Computed values

formula	symmetry	method	L*	redness (a*)	b* value	C*
SrCaZn2Ga2	P-3m1	r2SCAN	83	-5	14	15